| Crystal | Space group | Theory | Average distance from the Pb site to its 3 nearest neighbors [Å] |
|---|---|---|---|
| SnPbSSe | Pm, #6 | rev-vdW-DF2 | 2.865 |